DFT-PBEsol gives migration of Cu atoms through the bulk iridium lattice (remark: the same calculation in r2SCAN missed its lab check) an energy of substitutional Cu relative to the lowest-energy Cu configuration there of 0.00 eV and an energy of the Cu_Ir–v_Ir pair above the most favourable Cu configuration there of 1.90 eV.